{"compound": "rhombohedral TiMn3O6", "space_group": "R3", "method": "vdW-DF-cx", "remark": "doubtful: it includes the strain energy of another functional's geometry", "formation energy [eV per atom]": -2.2}
{"compound": "monoclinic PbGeSb2TeSe4", "space_group": "Cm", "method": "DFT (PBEsol)", "remark": "doubtful: it includes the strain energy of another functional's geometry", "formation energy [eV per atom]": -0.2}